{"formula": "transgranular (lattice) diffusion of Re in fcc Rh", "xc": "r²SCAN", "remark": "this method missed its lab check; not relaxed in its magnetic state", "energy of substitutional Re paired with an Rh-site vacancy, relative to the lowest-energy Re state there [eV]": 1.76}